First-principles data

HSE06@PBE predicts that PbB₂GeO₆ (space group R-3, No. 148) ((0001) plane strained biaxially by -1.5%) has a computed band gap of 5.29 eV.

GGA-PBE gives a two-dimensional (2D) nanosheet of Ge₂TeSe a computed band gap of 0.85 eV.